an O vacancy with added H near the interface of monoclinic HfO2(001) on amorphous SiO2, 0.6 Å into the amorphous SiO2 from interface 1
functional: HSE06
remark: one site in one model; shallow levels aren't counted; the passivant doesn't stay bonded at the defect; a nearby site is lower; a lower state of another sort isn't counted; includes a wider rearrangement of the stack; its rebonding leaves an atom further out short of a bond
q_stable at E_F = E_VBM of monoclinic HfO2: 3 e
stable charge state at E_F = E_CBM of monoclinic HfO2: -1 e